the gas-phase dissociative ionization e⁻ + MnH(CO)5 → Mn(CO)5⁺ + H + 2 e⁻ | ωB97M-V//ωB97X-D3(BJ) (remark: not checked against measurements) | thermochemical threshold at 0 K: 9.96 eV